Simulation summary

[r2SCAN] O-vacancy defect near the HfO2(100) (orthorhombic)/SiO2 (amorphous) interface, 0.3 Å into the orthorhombic HfO2 from interface 1, total charge +2, reaction: H in the O vacancy + H on a nearby anion → the vacancy + H2 (remark: one path at one site in one model; an end point may not be fully relaxed; the path dips below its end; not checked against measurements): ΔE = E_final − E_initial = -0.33 eV
[r2SCAN] near-interface Ge dangling bond with two Si and one Ge back-bonds at SiO2 on strain-relaxed Si0.5Ge0.5(001), 0.9 Å into the Si0.5Ge0.5 from interface 1, total charge 0, reaction: Ge• + H2S → Ge-SH + H (remark: one path at one site in one model; the released atom ends up bonded, not free; not checked against measurements): ΔE = E_final − E_initial = 0.29 eV
[RPBE] a Si dangling bond (backed by two Ge and one Si) near the interface of HfO2/SiO2 on Si0.75Ge0.25(001) strained to Si, 0.6 Å into the Si0.75Ge0.25 from interface 4, the lower (001) face of Si0.75Ge0.25 against SiO2, total charge 0, reaction: Si-F → bare Si + F in a nearby bond (remark: one path at one site in one model; not checked against measurements): ΔE = E_final − E_initial = 1.57 eV
[HSE06] an As dangling bond (backed by two Ga and one As) near the interface of Al2O3 on As-terminated GaAs(001), 1.2 Å into the GaAs from interface 1, the upper As-terminated (001) face of GaAs against Al2O3, total charge 0, reaction: As• + HF → As-F + H (remark: one path at one site in one model; the dangling bond's spin starts on another atom; the released atom ends up bonded, not free; an end point may not be fully relaxed; the path dips below its start; the path dips below its end; not checked against measurements): ΔE = E_final − E_initial = 1.07 eV
[r2SCAN+rVV10] Ga DB backed by three N atoms near the interface of SiO2 with the polar faces of Al0.25Ga0.75N, 0.6 Å into the Al0.25Ga0.75N from interface 1, the metal face, (0001), of Al0.25Ga0.75N against SiO2, total charge 0, reaction: among the atoms of Ga-H + H′2, a step that breaks Ga-H and H-H and forms Ga-O and H-H (remark: one path at one site in one model; the H2 is bound to the site; the products have a lower arrangement; not checked against measurements): ΔE = E_final − E_initial = 0.53 eV
[HISS] an O vacancy near the interface of amorphous La2O3 on amorphous HfO2, 5.4 Å into the amorphous HfO2 from interface 1, total charge +1, reaction: H in the O vacancy → the vacancy + H on a nearby anion (remark: one path at one site in one model; not checked against measurements): ΔE = E_final − E_initial = 2.76 eV
[RPBE] N dangling bond bonded to two Si and one Ga, close to the interface of Si3N4 on polar Al0.25Ga0.75N faces, 1.4 Å into the amorphous Si3N4 from interface 1, the metal face, (0001), of Al0.25Ga0.75N against Si3N4, total charge 0, reaction: N-H → bare N + H on a nearby anion (remark: one path at one site in one model; not checked against measurements): ΔE = E_final − E_initial = 0.96 eV
[r2SCAN+rVV10] a regular Al-O bond near the interface of amorphous Al2O3 on monolayer WSe2, 1.8 Å into the amorphous Al2O3 from interface 1, total charge 0, reaction: among the atoms of Al-O + H2, a step that breaks Al-O and H-H and forms Al-H, Al-O and O-H (remark: one path at one site in one model; not checked against measurements): ΔE = E_final − E_initial = 0.48 eV
[r2SCAN] near-interfacial nitrogen vacancy in the HfO2/GaN(0001) system, 1.5 Å into the GaN from interface 1, the Ga face, (0001), of GaN against HfO2, total charge +2, reaction: H in the N vacancy → the vacancy + H on a nearby anion (remark: one path at one site in one model; an end point may not be fully relaxed; the reactants have a lower arrangement; the products have a lower arrangement; not checked against measurements): ΔE = E_final − E_initial = 1.16 eV
[HISS] a Ge dangling bond (backed by three Ge) near the interface of HfO2 on Ge(001), 0.7 Å into the Ge from interface 2, the lower (001) face of Ge against HfO2, total charge 0, reaction: among the atoms of Ge• + HCl, a step that breaks Ge-Ge, Hf-O and O-H and forms Ge-H and Hf-Cl (remark: one path at one site in one model; an end point may not be fully relaxed; the path dips below its end; the products have a lower arrangement; not checked against measurements): ΔE = E_final − E_initial = 2.09 eV
[r2SCAN] Ga DB backed by three N atoms near the interface of SiO2 with the polar faces of GaN, 0.7 Å into the GaN from interface 1, the Ga face, (0001), of GaN against SiO2, total charge 0, reaction: among the atoms of Ga-F + H2O, a step that breaks Ga-F, Ga-O and Ga-O and forms Ga-O, Ga-O and Ga-F (remark: one path at one site in one model; not checked against measurements): ΔE = E_final − E_initial = -1.46 eV
[RPBE] O vacancy near the interface of SiO2 on Si0.75Ge0.25(001) strained to Si, 5.7 Å into the amorphous SiO2 from interface 1, total charge 0, reaction: Si-Si + HCl → Si-Cl + H-Si (remark: one path at one site in one model; an end point may not be fully relaxed; may include a change elsewhere in the stack; the reactants have a lower arrangement; not checked against measurements): ΔE = E_final − E_initial = -0.85 eV
[RPBE] normal As–As bond in the vicinity of the In0.5Ga0.5As(001)/Al2O3 interface (In0.5Ga0.5As with As termination), 1.2 Å into the In0.5Ga0.5As from interface 2, the lower As-terminated (001) face of In0.5Ga0.5As against Al2O3, total charge 0, reaction: among the atoms of As-As + HF, a step that breaks As-H, As-As and Al-F and forms As-As, As-H, Al-O, Al-F, O-Al and Al-F (remark: one path at one site in one model; not checked against measurements): ΔE = E_final − E_initial = -0.81 eV
[RPBE] a regular Si-Si bond near the interface of SiO2 on Si(001) (model 3), 1.6 Å into the Si from interface 1, total charge 0, reaction: Si-Si + NH3 → Si-NH2 + H-Si (remark: one path at one site in one model; not checked against measurements): ΔE = E_final − E_initial = 1.25 eV